The (100) surface of Y2InSn2 (P4/mbm) (11.6 Å film) was studied in HSE06, where its work function Φ equals 3.35 eV.
An ultrathin sheet of Cl4 O1 Os1 Tl1 (C2/m) (2 layers) was studied in HSE06, where its work function Φ equals 7.04 eV.
Within vdW-DF-cx, the (11-20) surface of Sr2RhGa (R3m) (8.6 Å film) is found to have a work function Φ of 2.08 eV.
Within r2SCAN, the (10-10) surface plane of intermetallic Zr2VCo3 (P63/mmc) (13.0 Å film) is found to have a work function Φ of 3.59 eV.
The (010) surface plane of intermetallic CaMgAuIn (Cmc21) (5.2 Å film) was studied in PBEsol, where its work function Φ equals 2.96 eV.
A (010) thin film of intermetallic TiV6Mo5 (about 13 Å thick ({110} on the underlying cubic axes), with W for the outermost V) was studied in LDA, where its work function Φ equals 4.81 eV.
Within r2SCAN+rVV10, the (11-20) surface of YHfCoAs2 (P63mc) (8.0 Å film) is found to have a work function Φ of 3.80 eV.
The (10-10) surface of Mo2PtC (P-3m1) (10.0 Å film) was studied in v2-sregTM, where its work function Φ equals 4.24 eV.